Calculated properties

DFT-r2SCAN predicts that Ba6In2O [P21/c, monoclinic] has an electrons per atom (filled shells, Ba 5p) of 5.9, a band centre from the Fermi level (filled shells, Ba 5p) of -14.28 eV, an electrons per atom (filled shells, In 5s) of 1.7, a band centre from the Fermi level (filled shells, In 5s) of -4.67 eV, an electrons per atom (filled shells, In 5p) of 3.4 and a band centre from the Fermi level (filled shells, In 5p) of -0.56 eV.
DFT-r2SCAN predicts that Ga6Sn [P4/nbm] has an electrons per atom (filled shells, Sn 5p) of 1.9 and a band centre from the Fermi level (filled shells, Sn 5p) of -3.47 eV.
r2SCAN+U+rVV10 gives Mn(HSO4)2·H2O [P21/c, monoclinic] an electrons per atom (filled shells, O 2p) of 4.9 and a band centre from the valence band top (filled shells, O 2p) of -4.40 eV.
DFT-r2SCAN gives Li3AuGa2 [I41/amd] an electrons per atom (filled shells, Au 5d) of 9.6, a band centre from the Fermi level (filled shells, Au 5d) of -4.98 eV, an electrons per atom (filled shells, Ga 4s) of 1.3, a band centre from the Fermi level (filled shells, Ga 4s) of -6.44 eV, an electrons per atom (filled shells, Ga 4p) of 2.7 and a band centre from the Fermi level (filled shells, Ga 4p) of -2.71 eV.